Calculated properties

hybrid DFT (HSE06) gives tetragonal Al₂GaN₂As (No. 107) a density of states within about 0.2 eV of the Fermi energy of 0.154 states/eV per atom.
DFT (LDA) gives monoclinic Hf₂SnSe₄Te₂ (No. 12) a density of states within about 0.2 eV of the Fermi energy of 0.278 states/eV per atom.
hybrid DFT (HSE06) gives rhombohedral CdRhH₆ (No. 148) a density of states within about 0.2 eV of the Fermi energy of 0.075 states/eV per atom.
rMS-RPBEl gives tetragonal Cd₂SnS₂Te (No. 139) a density of states within about 0.2 eV of the Fermi energy of 0.108 states/eV per atom.
SCAN+rVV10 predicts that rhombohedral In₄GaP₄Bi (No. 160) has a density of states within about 0.2 eV of the Fermi energy of 0.109 states/eV per atom.
HISS predicts that rhombohedral AgAl₄ (No. 166) (-2.4% uniaxial strain along [1-100]) has a density of states within about 0.2 eV of the Fermi energy of 0.242 states/eV per atom, an energy relative to the unstrained structure of 4.504 meV atom⁻¹ and a uniaxial stress (+ tensile, − compressive) of -3.443 GPa.
hybrid DFT (HSE06) gives trigonal TiV₃In₂C₂ (No. 156) a density of states within about 0.2 eV of the Fermi energy of 0.355 states/eV per atom.
r2SCAN-L gives tetragonal NbAg₄ (No. 87) a density of states within about 0.2 eV of the Fermi energy of 1.006 states/eV per atom.
SOGGA11 predicts that D0a MoNi₃ (+2.4% biaxial strain in the (010) plane) has a density of states within about 0.2 eV of the Fermi energy of 0.731 states/eV per atom.
TM predicts that tetragonal RuCu₃Al₅ (No. 119) has a density of states within about 0.2 eV of the Fermi energy of 0.475 states/eV per atom.
BEEF-vdW predicts that orthorhombic V₅AgC₂ (No. 71) has a density of states within about 0.2 eV of the Fermi energy of 0.693 states/eV per atom.
DFT (r2SCAN) predicts that orthorhombic ScGaGe (No. 63) has a density of states within about 0.2 eV of the Fermi energy of 0.346 states/eV per atom.
hybrid DFT (HSE06) predicts that tetragonal Sr₂RuS₄ (No. 139) has a density of states within about 0.2 eV of the Fermi energy of 0.259 states/eV per atom.
SCAN predicts that orthorhombic HgPb₂SnS₄ (No. 65) has a density of states within about 0.2 eV of the Fermi energy of 0.171 states/eV per atom.
DFT-PBEsol gives tetragonal WMoO₆ (No. 123) a density of states within about 0.2 eV of the Fermi energy of 0.188 states/eV per atom.
r2SCAN+SOC predicts that tetragonal LaPtSn₂Si (No. 107) has a density of states within about 0.2 eV of the Fermi energy of 0.269 states/eV per atom.
AM05+SOC gives cubic NbCo₂Pt (No. 225) a density of states within about 0.2 eV of the Fermi energy of 1.523 states/eV per atom, a largest single-site spin moment (m_max) of 0.565 Bohr magnetons and a largest orbital moment magnitude on any atom of 0.030 Bohr magnetons.
r2SCAN+SOC predicts that tau-MnAl has a density of states within about 0.2 eV of the Fermi energy of 0.516 states/eV per atom, a largest single-site spin moment (m_max) of 2.829 Bohr magnetons and a largest orbital moment magnitude on any atom of 0.013 Bohr magnetons. Measurements on MnAl (τ, P4/mmm) find an ordered moment of 1.94 μB (for Mn).
r2SCAN+SOC gives orthorhombic TaVMo (No. 74) (+3.6% shear strain between [010] and [001]) a density of states within about 0.2 eV of the Fermi energy of 0.458 states/eV per atom.
hybrid DFT (HSE06) predicts that orthorhombic B₄PNSb₂ (No. 25) has a density of states within about 0.2 eV of the Fermi energy of 0.023 states/eV per atom.
DFT (r2SCAN) predicts that tetragonal Nb₂MnRu₃ (No. 123) (remark: not the ground state) has a density of states within about 0.2 eV of the Fermi energy of 0.449 states/eV per atom, a spin polarization ratio near the Fermi energy of 8.45 % and a largest single-site spin moment (m_max) of 3.953 Bohr magnetons.
r2SCAN+SOC predicts that tetragonal Sc₄RuCo (No. 97) (at 4 GPa) has a density of states within about 0.2 eV of the Fermi energy of 0.895 states/eV per atom.
DFT-PBEsol gives orthorhombic Zr₃Ga₃Al₂ (No. 47) a density of states within about 0.2 eV of the Fermi energy of 0.494 states/eV per atom, a Voigt–Reuss–Hill shear modulus of 66.83 GPa, a polycrystalline Young's modulus (Hill) of 166.2 GPa, a Poisson's ratio (Voigt–Reuss–Hill average) of 0.243, a speed of sound (longitudinal, polycrystalline) of 5.600 km/s and a transverse wave speed c_T in a polycrystalline solid of 3.262 km/s.
DFT (r2SCAN) gives orthorhombic Mo₃Rh₄Ir (No. 35) a density of states within about 0.2 eV of the Fermi energy of 0.896 states/eV per atom.